First-principles data

According to GGA-PBE, In6GeS (space group P-6m2) (at 2 GPa) has a density of states within about 0.2 eV of the Fermi level of 0.411 states/eV per atom.

According to revPBE, ZnPbS2 (space group R-3m) (remark: doubtful: so small a gap may close between the k-points) has a computed band gap of 0.09 eV.

At the GGA-PBE level, GeSn3Si2N8 (space group C2) shows a hole mass (harmonic mean over directions) of 1.472 m_e.

At the PBE+D3 level, GaAlAsSb (space group Pmm2) shows a formation energy of -0.27 eV/atom.